| Formula | Space group | Case | Method | Remark | Result | lab value |
|---|---|---|---|---|---|---|
| Ga2Cu2SeS3 | I4/mmm, #139 | - | r2SCAN | - | calculated band gap 0.00 eV | CuGaS1.5Se0.5 (alloy, I-42d): optical gap = 2.14 eV (temperature not clearly stated, probably 77 K, absorption) |
| TaNb3C4 | Pm-3m | neutral Nb vacancy, 32-atom cell, from the pure elements | PET-MAD-S 1.6 (machine-learned potential) | - | E_f 4.01 eV | - |
| Sc3Sb3Se2STe6 | - | isolated sheet | RPBE | doubtful | CBM depth below vacuum 3.22 eV | - |
| RuScB | P31m, #157 | neutral ruthenium vacancy, 27-atom host supercell, chemical potentials taken from the elemental phases | PET-OMat-S (machine-learned potential) | - | E_f 2.14 eV | - |
| WSeTe | P6_3mc, #186 | neutral tellurium antisite on the selenium site, simulation box of 24 atoms | rev-vdW-DF2 | - | calculated maximum bandgap in the neighbourhood of the Fermi energy 0.754 eV; calculated HOMO-LUMO gap 0.754 eV | - |
| In4ZnCdO8 | I-4m2, #119 | - | PBEsol | - | calculated maximum bandgap in the neighbourhood of the Fermi energy 1.112 eV; calculated HOMO-LUMO gap 1.112 eV | - |
| FeNi(11-20) surface | P-6m2, #187 | 8.6 Å slab | PBEsol | - | WF 4.41 eV | - |
| Bi2Sn4Se7 | C2/m, #12 | - | r2SCAN | doubtful: the average over energy may be far from the value at the Fermi level itself, and can even change the other way | N(E) within ~0.4 eV of EF 0.123 states/eV per atom | - |
| TiZrS4 | Pc, #7 | - | PET-MAD-S 1.6 (machine-learned potential) | - | heat of formation -1.51 eV per atom | - |
| CV2 | P-3m1, #164 | - | PBEsol | - | lattice parameter a 2.868 Å; cell parameter along the c axis 4.487 Å; ρ_calc 5.917 g/cm^3; mean nearest-neighbor separation 2.011 Å; shortest interatomic contact 2.011 Å | a = 2.906, c = 4.597 Å (Mo2C type, pseudohexagonal), density = 5.75 g/cm³ (Mo2C type, x-ray) |
| TiB | Pnma | (001) surface, 9.1 Å film | PBEsol | - | WF 3.72 eV | - |
| lanthanum yttrium sulfide | P3m1, #156 | - | PBE | doubtful: it includes the strain energy of another functional's geometry | heat of formation -2.07 eV per atom | - |
| hexagonal zinc monoselenide(10-10) surface | - | 3.4 Å slab | PBEsol | - | ionization potential 5.71 eV | ZnSe (F-43m): ionisation energy = 6.82 eV (vacuum-cleaved surface) |
| Nb2CO(11-20) surface | P-6m2, #187 | 6.0 Å slab | PBE | - | WF 3.95 eV | - |
| MoWC | P2_12_12, #18 | - | PBEsol | - | V/N 12.2 Å^3/atom | - |
| iron palladium(11-20) surface | P-6m2, #187 | 6.8 Å slab | PBE | - | magnetization M 1.69 Bohr magnetons per atom | - |
| Fe6LiSi2Ge2 | R3m, #160 | - | PBEsol | - | V/N 11.9 Å^3/atom | - |
| HfTiV2O8 | - | sheet | LDA | - | largest single-site spin moment (m_max) 0.856 μB | - |
| L10 CuNi(101) surface | - | 12.0 Å slab | PBEsol | doubtful | N(E) within ~0.2 eV of EF 1.231 states/eV per atom | - |
| WSSe | R3m, #160 | isolated sheet, 1-layer | PBE+D3(BJ) | - | energy of cleavage 0.59 J/m² | - |
| CuPt-ordered AlInP2(11-20) surface | - | 6.1 Å slab | r2SCAN | - | CBM depth below vacuum 4.77 eV | - |
| scandium orthotantalate(110) surface | I4_1md, #109 | 7.1 Å slab | PBE | doubtful: it includes the strain energy of another functional's geometry | surface energy σ 0.99 J/m² | - |
| Ga2PAs(100) surface | Pmn2_1, #31 | 5.9 Å slab | HSE06@PBE | - | CBM depth below vacuum 4.26 eV | - |
| Cd3SSeTe(010) surface | Cm, #8 | 8.8 Å slab | LDA | - | ionization potential 5.87 eV | - |
| lithium hexafluorohafnate | P-31m, #162 | - | r2SCAN | - | calculated band gap 8.16 eV | - |
| Cu3Mg2Si(10-10) surface | P6_3/mmc, #194 | 12.9 Å slab | AM05 | - | WF 3.52 eV | - |
| Ti8C5 | R-3m, #166 | neutral interstitial boron, simulation box of 26 atoms | PBE | - | N(E) within ~0.4 eV of EF 0.484 states/eV per atom | - |
| VWS3Se | P3m1, #156 | neutral sulfur vacancy (site 3 of 3), 24-atom host supercell, chemical potentials taken from the elemental phases | MACE-MPA-0 (machine-learned potential) | doubtful: it includes the strain energy of another functional's geometry | E_f 2.73 eV | - |
| Cd4As2S(11-20) surface | P3m1, #156 | 11.1 Å slab | PBEsol | - | CBM depth below vacuum 4.47 eV | - |
| GaAlLu2B8 | Amm2, #38 | - | r2SCAN | - | ρ_calc 7.420 g/cm^3; mean nearest-neighbor separation 1.961 Å; lattice parameter a 3.557 Å; b lattice parameter 9.245 Å; cell parameter along the c axis 7.257 Å; avg. distance from Al to its 11 NNs 2.365 Å | - |
| MoTiS4 | P-6m2, #187 | neutral molybdenum antisite on the titanium site, 24-atom host supercell, chemical potentials taken from the elemental phases | SevenNet-l3i5 (machine-learned potential) | doubtful: it includes the strain energy of another functional's geometry | E_f 0.91 eV | - |
| Al3Cu2 | - | slab cut parallel to the (010) plane, around 9 Å thick, {331} surface in the parent cubic setting, substitutional Mg on the outermost Al sites | optB88-vdW | - | WF 3.34 eV | - |